Simulation summary

1. wurtzite AlN, Zn-Be pair (Zn_Al–Be_Al), most stable geometry for each charge state: DD-r2SCAN (remark: the pair may not be bound; not checked against measurements) relaxation volume in charge state -2 with the Fermi level at the valence band maximum 0.8 Å^3, relaxation volume in charge state -2 with the Fermi level at the conduction band minimum -13.2 Å^3, gradient of formation energy against tensile biaxial strain, (001) plane, charge -2, p-type limit (EF at VBM) -224 meV/%, strain sensitivity of the defect formation energy under [100] uniaxial tensile stress, signed minimum over orientations (q = -2, Fermi level at VBM) -82 meV/%, upper limit over orientations of the formation energy vs. tensile strain slope, uniaxial stress along [100], charge -2, Fermi energy at the valence band edge -79 meV/%
2. wurtzite BeO in P63mc, no. 186, B-B pair (B_Be–B_Be), most stable geometry for each charge state: r2SCAN meta-GGA (remark: not checked against measurements) relaxation volume in charge state -1 with the Fermi level at the valence band maximum 8.3 Å^3, relaxation volume in charge state -1 with the Fermi level at the conduction band minimum 0.4 Å^3, gradient of formation energy against tensile biaxial strain, (001) plane, charge -1, p-type limit (EF at VBM) -315 meV/%, strain sensitivity of the defect formation energy under [100] uniaxial tensile stress, signed minimum over orientations (q = -1, Fermi level at VBM) -165 meV/%, upper limit over orientations of the formation energy vs. tensile strain slope, uniaxial stress along [100], charge -1, Fermi energy at the valence band edge -38 meV/%
3. monoclinic HfO2 in P21/c, no. 14, Ta-Al pair (Ta_Hf–Al_Hf), most stable geometry for each charge state: HSE06 hybrid DFT (remark: not checked against measurements) relaxation volume in charge state -1 with the Fermi level at the valence band maximum -6.0 Å^3, relaxation volume in charge state -1 with the Fermi level at the conduction band minimum -6.1 Å^3
4. zinc blende InP, Re-on-In substitution (Re_In), most stable geometry for each charge state: HSE06 hybrid DFT relaxation volume in charge state +2 with the Fermi level at the valence band maximum -6.6 Å^3, relaxation volume in charge state +2 with the Fermi level at the conduction band minimum 21.8 Å^3, gradient of formation energy against tensile biaxial strain, (001) plane, charge +2, p-type limit (EF at VBM) 27 meV/%, strain derivative of the defect formation energy under uniaxial tension along [110], charge state +2, Fermi level at the VBM 13 meV/%
5. 4H-CSi, vanadium-on-Si substitution complexed with a B-on-C substitution, most stable geometry for each charge state: HSE06 hybrid DFT (remark: not checked against measurements) relaxation volume in charge state -1 with the Fermi level at the valence band maximum 8.3 Å^3, relaxation volume in charge state -1 with the Fermi level at the conduction band minimum 7.9 Å^3, gradient of formation energy against tensile biaxial strain, (001) plane, charge -1, p-type limit (EF at VBM) -265 meV/%, strain sensitivity of the defect formation energy under [100] uniaxial tensile stress, signed minimum over orientations (q = -1, Fermi level at VBM) -110 meV/%, upper limit over orientations of the formation energy vs. tensile strain slope, uniaxial stress along [100], charge -1, Fermi energy at the valence band edge -95 meV/%
6. α-Al2O3, vacancy-Cl pair (Va_Al–Cl_O), most stable geometry for each charge state: DD-r2SCAN (remark: the spin is unsure; not checked against measurements) Ω_rel at q = 0 8.5 Å^3, biaxial strain coefficient of the formation energy, (001) plane, tensile strain positive, charge state q = 0 -256 meV/%, rate of change of the formation energy with uniaxial-stress tensile strain along [100], q = 0, lowest value over orientations -181 meV/%, dE_f/dε for uniaxial stress ∥ [100] (ε > 0 in tension, q = 0, max. over orientations) 22 meV/%
7. c-BN, C-C pair (C_N–C_N), most stable geometry for each charge state: r2SCAN meta-GGA (remark: not checked against measurements) Ω_rel at q = 0 3.6 Å^3, min. slope of formation energy vs. (001) biaxial tensile strain across orientational variants of the defect, charge 0 -216 meV/%, upper bound over defect orientations of the formation energy change per unit tensile biaxial strain in the (001) plane, defect charge 0 16 meV/%, rate of change of the formation energy with uniaxial-stress tensile strain along [110], q = 0, lowest value over orientations -109 meV/%, dE_f/dε for uniaxial stress ∥ [110] (ε > 0 in tension, q = 0, max. over orientations) 112 meV/%
8. wurtzite GaN in P63mc, no. 186, P-Ca pair (P_N–Ca_Ga), most stable geometry for each charge state: DD-r2SCAN (remark: the pair may not be bound; not checked against measurements) relaxation volume in charge state -1 with the Fermi level at the valence band maximum 24.2 Å^3, relaxation volume in charge state -1 with the Fermi level at the conduction band minimum 18.2 Å^3, gradient of formation energy against tensile biaxial strain, (001) plane, charge -1, p-type limit (EF at VBM) -559 meV/%, strain derivative of the defect formation energy under uniaxial tension along [100], charge state -1, Fermi level at the VBM -188 meV/%